Computed values

crystal  system  theory  remark  Arrhenius activation energy for desorption of the gaseous product at 250 °C [eV]  log10 of the attempt frequency for desorption of the volatile product in s⁻¹ at 250 °C  log10 of the desorption rate constant of the gaseous product in s⁻¹ at 250 °C
amorphous HfO2 with 6.7 OH per nm² on which Mo(cht)(CO)3 has adsorbed as Mo(cht)(CO)2* with release of CO  reaction Mo(cht)(CO)2* + H2 → Mo(cht)(CO)2(H2) (which leaves the surface), supercell area 1.19 nm², p_gas = 10 Pa  transition-state theory on r2SCAN+rVV10  not checked against measurements; one patch of a glass that a learned potential made; the precursor's own reaction is doubtful; the reference surface relaxed to a lower form; the surface rearranged as it relaxed  0.92  17.7  8.8